Calculated properties

A C dopant on an As site next to an interstitial H atom in AlAs (aluminum arsenide) (charge -2, atom: Al with 1 H at 1.79 Å, 1 C at 2.02 Å, 3 As at 2.53 to 2.74 Å and 1 Al at 2.79 Å, 1.8 Å from the defect) was studied in HSE06 ΔSCF on r²SCAN geometries (remark: such values missed their lab check, which had only other elements; one k-point can split like atoms by about 0.3 eV), where its Al 2p BE shift vs. pristine crystal equals -0.81 eV.
Within HSE06 ΔSCF on r²SCAN geometries, a Sr dopant on a La site next to a vacancy on the O sublattice in rhombohedral lanthanum aluminate (charge +1, atom: Al with 5 O at 1.77 to 1.87 Å, 2.1 Å from the defect) (remark: such values missed their lab check, which had only other elements) is found to have an Al 2p BE shift vs. pristine crystal of 0.22 eV.